DFT results

At the DFT-r2SCAN level, a magnesium–vacancy defect pair (MgIn–VIn) in cubic In2O3 (In sites: CN = 6 to O, d_avg = 2.18 Å, and CN = 6 to O, d_avg = 2.19 Å, M = 0 μB (q = -2), 1 μB (q = -3), metastable at q = -2) (remark: one charge is never the lowest (negative U); a lower electronic state was found; the pair isn't bound at some charges; one vibration describes it poorly; such values missed their lab check) shows a S (q = -2, from the q = -3 geometry) of 20, an effective phonon energy at charge -2, -2/-3 configuration coordinate of 50 meV and an effective phonon energy at charge -3, -2/-3 configuration coordinate of 32 meV. According to HISS, a gallium–oxygen defect pair (Ga(Zn)–O(i)) in ZnGaInO4 (P2/m, No. 10) (no cation disorder, net spin moment 0 μB in charge state +1 and 1 μB in charge state 0, charge state +1 being a metastable configuration) (remark: a lower electronic state was found; one charge is never the lowest (negative U); the pair isn't bound at some charges; one vibration describes it poorly; from an extrapolated curve; such values missed their lab check) has a S (q = 0, from the q = +1 geometry) of 150. At the HISS level, antimony incorporated on the hafnium sublattice (SbHf) in hafnon (HfSiO4) (total magnetic moment 1 μB for q = -2 and 0 μB for q = -3) (remark: one charge is never the lowest (negative U); a lower electronic state was found; one vibration describes it poorly; such values missed their lab check) shows a S (q = -2, from the q = -3 geometry) of 89, an effective phonon energy at charge -2, -2/-3 configuration coordinate of 31 meV, a S (q = -3, from the q = -2 geometry) of 29, an effective phonon energy at charge -3, -2/-3 configuration coordinate of 51 meV and a full width at half maximum of the emission band at 0 K for hole capture at charge -3 of 0.47 eV. At the HISS level, a vacancy–hydrogen defect pair (v(Si)–H(i)) in alpha-quartz SiO2 (P3_221, No. 154) (N↑ − N↓ equivalent to 1 μB at q = 0 and 0 μB at q = -1, higher-lying local minimum at q = -1) (remark: one vibration describes it poorly; such values missed their lab check) shows a S (q = 0, from the q = -1 geometry) of 60, an effective phonon energy at charge 0, 0/-1 configuration coordinate of 34 meV, a S (q = -1, from the q = 0 geometry) of 46, an effective phonon energy at charge -1, 0/-1 configuration coordinate of 47 meV and a full width at half maximum of the emission band at 0 K for hole capture at charge -1 of 0.63 eV. At the DFT-HSE06 level, a fluorine–vacancy defect pair (FC–VC) in 4H-SiC (both on k sites of C, spin moment 1 μB in charge state 0 and 0 μB in charge state -1) (remark: one vibration describes it poorly; such values missed their lab check) shows a S (q = 0, from the q = -1 geometry) of 19, an effective phonon energy at charge 0, 0/-1 configuration coordinate of 30 meV, a S (q = -1, from the q = 0 geometry) of 19 and an effective phonon energy at charge -1, 0/-1 configuration coordinate of 29 meV. At the DFT-HSE06 level, N on O's site in rhombohedral LaAlO3 (R-3c) (net spin 0 μB at charge +3 and 1 μB at charge +2, in a metastable form at charge +3) (remark: a lower electronic state was found; one charge is never the lowest (negative U); one vibration describes it poorly; from an extrapolated curve; such values missed their lab check) shows a S (q = +2, from the q = +3 geometry) of 160. According to DFT-r2SCAN, an arsenic–antimony defect pair (AsSi–SbSi) in Si (total magnetic moment 1 μB for q = +1 and 0 μB for q = 0) (remark: it has rearranged away from the named sites; the pair isn't bound at some charges; one vibration describes it poorly; from an extrapolated curve; such values missed their lab check) has a S (q = 0, from the q = +1 geometry) of 15. At the DFT-r2SCAN level, W on Hf's site next to interstitial H in monoclinic HfO2 (P21/c) (net spin 2 μB at charge +1 and 1 μB at charge 0, in a metastable form at charge +1) (remark: the spin is unsure; a lower electronic state was found; one vibration describes it poorly; such values missed their lab check) shows a S (q = +1, from the q = 0 geometry) of 26, an effective phonon energy at charge +1, +1/0 configuration coordinate of 98 meV and an effective phonon energy at charge 0, +1/0 configuration coordinate of 84 meV. According to DD-r²SCAN, phosphorus incorporated on the oxygen sublattice (PO) in beta-Ga2O3 (O site with Ga coordination number 3 and average bond distance 1.91 Å, supercell moment 0 μB for charge +1, 1 μB for charge 0, metastable atomic arrangement for charge +1) (remark: a lower electronic state was found; one charge is never the lowest (negative U); one vibration describes it poorly; from an extrapolated curve; such values missed their lab check) has a S (q = 0, from the q = +1 geometry) of 58. According to DFT-r2SCAN, P on O's site in wurtzite ZnO (P63mc) (net spin 0 μB at charge +3 and 1 μB at charge +2, in a metastable form at charge +3) (remark: the same atoms are lower as another defect; it has rearranged away from the named sites; one charge is never the lowest (negative U); one vibration describes it poorly; from an extrapolated curve; such values missed their lab check) has a S (q = +3, from the q = +2 geometry) of 47 and a S (q = +2, from the q = +3 geometry) of 49.